DFT results

Within HSE06+D3, Bi4S2TeSeCl4 (Cm, monoclinic) is found to have an energy of mixing from Bi2STeCl2 and Bi2SSeCl2 in the P3m1 structure of 0.619 meV/atom.